Computed values

crystal, symmetry, case, theory, remark, ionization potential [eV], lab value
cinnabar HgTe(10-10) surface, -, 15.1 Å thin film, LDA, -, 5.42, HgTe (F-43m): ionisation energy 5.5 eV (photoelectric threshold)
Ga5As2Sb3, R3m, "(11-20) surface, 6.3 Å film", PBEsol, -, 4.79, -
MoPBr, R3m, "2D form, thickness 1 layer", PBE, doubtful, 3.34, -
CaGa2As2 (calcium gallium arsenide), R-3m, "(11-20) face, 4.0 Å thin film", HSE06, -, 4.38, -